Calculations on the dissociation of adsorbed MoO₂ into adsorbed MoO and O on Mo(321) with RPBE//rev-vdW-DF2 yield an E_a from the adsorbed reactant of 0.90 eV.
With one-shot HSE06 on r2SCAN+rVV10 orbitals and geometries, we obtain for the 6-cation-layer unsupported (112) slab of anatase TiO₂ (space group I41/amd) (double-sided HF adsorption, 1 per side per 29 Å² cell) (remark: not checked against measurements; sensitive to the arrangement of H; the k-mesh can miss a band edge) an ionisation potential averaged over the two faces of 8.96 eV.
With PBE0-D3(BJ)/SMD//B3LYP-D4, we obtain for the aqueous cleavage of the Si-Si bond of SiH2-SiH2 in the ring SiH2(SiH2)4 (a cluster model of amorphous silicon) by F⁻ (3 added explicit waters, c(etchant) = 1 mol/L, along the associative path) (remark: this method missed its lab check) a free energy of the product complex with respect to the isolated reactants at 25 °C of -13.2 kJ mol⁻¹.
Calculations on an isolated pair of neutral N and La atoms (lowest electronic state found, relative to the separate atoms) with scalar-relativistic PBE0 (remark: not checked against measurements) yield an energy relative to the separated atoms at R = 0.2 Å of 7221.6 eV, an energy relative to the separated atoms at R = 0.25 Å of 4439.8 eV, an energy relative to the separated atoms at R = 0.3 Å of 2925.1 eV, an energy relative to the separated atoms at R = 0.35 Å of 2034.2 eV, an energy relative to the separated atoms at R = 0.4 Å of 1455.8 eV and an energy relative to the separated atoms at R = 0.45 Å of 1055.3 eV.
Calculations on KCu₄Se₃ [P4/mmm] (at the r2SCAN equilibrium geometry) with DFT-PBEsol yield a ballistic-limit conductance per cross-sectional area, current crossing the (001) plane of 0.101 ×10¹⁵ S/m², a ballistic-limit conductance per cross-sectional area, current crossing the (100) plane of 0.287 ×10¹⁵ S/m², a ballistic-limit conductance per cross-sectional area, current crossing the (110) plane of 0.272 ×10¹⁵ S/m², a ballistic-limit conductance per cross-sectional area, current crossing the (101) plane of 0.271 ×10¹⁵ S/m² and a ballistic-limit conductance per cross-sectional area, current crossing the (111) plane of 0.264 ×10¹⁵ S/m².
With DFT-r2SCAN, we obtain for an In atom (bonded to 5 O; 3.33 Å from the defect) at interstitial H (charge -1; as H on metal; nearest metals In at 1.9 Å, In at 2.0 Å, Ga at 3.2 Å, Ga at 3.3 Å and In at 3.3 Å) in In-Ga-Zn oxide (amorphous, 2:1:1 metal atomic ratio) (remark: such values missed their lab check, which had only other elements; a learned potential made the glass; usually not the lowest form at this charge) a ¹¹⁵In quadrupolar coupling constant C_Q of -73 MHz and an asymmetry parameter of the nuclear quadrupole interaction of 0.89.
Calculations on CH₂NH_ads on ruthenium (0001) with detailed balance with unit sticking on r2SCAN+rVV10//rev-vdW-DF2 (remark: the same calculation in rev-vdW-DF2 missed its lab check on binding energies) yield a log10 k_des(200 °C) in s⁻¹ of -4.5, a log10 k_des(300 °C) in s⁻¹ of -0.6 and a log10 k_des(400 °C) in s⁻¹ of 2.1.
With DFT-PBEsol, we obtain for Pca2₁ Hf₀.₅Zr₀.₅O₂ with 12.5% In on cation sites, compensated by vacancies on 3.12% of O sites (mechanically free, single Hf₁₄Zr₁₄In₄O₆₂ SQS, monodomain, long axis as 1, polarization as 3, sign of P taken from the fluorite reference) (remark: not checked against measurements; functionals disagree widely) a d33 piezoelectric coefficient of -0.4 pm/V and a d33,f (clamped film, along c) of -1.50 pm/V.
With RPBE, we obtain for the (213) twin boundary in θ-CuAl2 (remark: not checked against measurements; sensitive to the k-points; may depend on the cell's size) an excess energy of the grain boundary per unit area of 0.312 J/m2.
With DFT-HSE06, we obtain for O at an interstitial site in amorphous In-Ga-Zn oxide (In:Ga:Zn = 3:2:1 at. ratio) (at a site where it rests at charge 0 as a peroxide ion, with O bonded to Ga at 1.97 Å, Ga at 2.02 Å, Zn at 2.15 Å, and O bonded to In at 2.18 Å, Zn at 2.24 Å, Fermi level at the conduction band minimum, against ½O2) (remark: a learned potential made the glass; not checked against measurements, and a related check on crystals missed; one site in one model) an E_f (q = 0) of 0.96 eV and an E_f (q = -2) of -0.40 eV.
Calculations on HF adsorbed on hydroxylated monoclinic HfO2(-111), with 2.3 terminal OH and 2.3 bridging OH per nm² (coverage 0.76 per nm², intact) with r2SCAN+rVV10 (remark: not checked against measurements; at best metastable, as a reacted form is lower in r2SCAN+rVV10) yield an adsorption energy (negative if bound) of -0.77 eV.
Calculations on an O atom (bonded to 1 In and 2 Ga; 3.15 Å from the defect) at an O vacancy (charge +2; the missing O was bonded to 1 In and 2 Ga; nearest metals Ga at 1.7 Å, Ga at 2.1 Å, In at 2.8 Å, Zn at 3.0 Å and Ga at 3.4 Å) in In-Ga-Zn oxide (amorphous, 1:4:1 metal atomic ratio) with DFT-r2SCAN (remark: such values missed their lab check; a learned potential made the glass) yield a ¹⁷O quadrupole coupling constant (C_Q) of 6.14 MHz and an asymmetry parameter of the nuclear quadrupole interaction of 0.33.
With non-spin-polarized r2SCAN+rVV10//rev-vdW-DF2, we obtain for SiClF₃(ads) → SiF₃(ads) + Cl(ads) on NiSi(111) (remark: the same calculation in rev-vdW-DF2 missed its lab check; these minima needn't be the lowest) a forward energy barrier measured from the nearest reactant-side minimum along the reaction path of 0.472 eV and a reverse E_a from the product-side minimum next to the TS of 1.415 eV.
With HSE06+D3(BJ)//r2SCAN+rVV10, we obtain for a supported W_4 cluster on a single layer of WS₂ (best structure from the search, no reaction with the substrate) (remark: the same calculation in r2SCAN+rVV10 missed its lab check; rests on an intact structure that is metastable against reacting with the surface) an energy gain per atom on clustering of isolated adatoms (positive if clustering is favorable) of 2.79 eV, an E_b = (E_slab + n E_atom − E_cluster/slab)/n of 4.35 eV and an E_2 + E_2 − E_N (adsorbed clusters, N the total number of atoms) of 5.66 eV.
With HSE06 ΔSCF, we obtain for a Si atom (bonded to 4 O at 1.59 to 1.65 Å; 3.4 Å from the defect's centre; 2.3 Å into the amorphous SiO2 from the interface at the C face (000-1) of 4H-SiC) at interstitial O (charge +1; spin moment 1 μB; 0.8 Å into the 4H-SiC from the interface at the C face (000-1) of 4H-SiC) in a stack of nitrided SiO₂/4H-SiC (polar faces) (remark: atoms' shifts narrowly missed their lab check; one small model of the interface; the mean of any spin-split line; a lower structure may be missing; the frozen core made Si's shifts 12% too large in test molecules; includes this model's interface dipole) a Si 2p XPS peak shift toward higher binding energy relative to the mean line inside defect-free 4H-SiC of 3.14 eV.
With CCSD(T)//ωB97X-D3(BJ), we obtain for the electron-induced loss of a singly charged fluorine cation from gas-phase CF₃OCF₃ leaving neutral CF₃OCF₂ and 2 free electrons (parent molecule: bis(trifluoromethyl) ether) a 0 K thermochemical limit for the reaction of 22.73 eV.